Simulation summary

RPBE gives F_i in cobalt disilicide (Fm-3m) (having pushed one Co off its site) (remark: not checked against measurements) a ΔE_f relative to the most stable F site (Co-rich limit set by E_f = 0 for a native defect) of 0.00 eV, a ΔE_f relative to the most stable F site (Si-rich limit set by E_f = 0 for a native defect) of 0.67 eV and a relative formation energy of F (most stable site = 0) at chemical potentials midway between the two limits of 0.22 eV.